We ran PBEsol on BaSrTe2 [#123] and found that its mean electronic relative permittivity is 6.312 and its long-wavelength refractive index (mean over directions) is 2.512.